MACE-MPA-0 (machine-learned potential) run on TiMo2CrN4 (space group P3m1) (remark: without LO-TO splitting) finished: top zone-centre optical mode = 567 cm^-1